crystal & symmetry & system & theory & result \\
\hline
NiSiY & I4$_1$md & - & HSE06 hybrid DFT & DOS near E$_F$ (about ±0.2 eV) 0.495 states/eV per atom \\
P$_4$Sc$_5$Se & Immm & lattice fixed to that of Sc$_5$As$_4$Se & DFT (PBEsol) & DOS near E$_F$ (about ±0.2 eV) 0.197 states/eV per atom \\
Fe3Co4Ga & P4/mmm & - & r2SCAN+SOC & DOS near E$_F$ (about ±0.2 eV) 0.192 states/eV per atom; highest spin moment of any atom 3.008 μB; magnitude of the largest atomic orbital magnetic moment 0.050 μB \\
Cu$_3$Fe$_4$Pt$_2$ & Imm2 & - & r2SCAN meta-GGA & DOS near E$_F$ (about ±0.2 eV) 0.644 states/eV per atom; spin polarization ratio near the Fermi energy -59.58 %; highest spin moment of any atom 3.110 μB \\